DFT results

Crystal & Symmetry & Functional & Bulk modulus [GPa] \\
\hline
CaPd5 intermetallic & P6/mmm & r²SCAN & 129 \\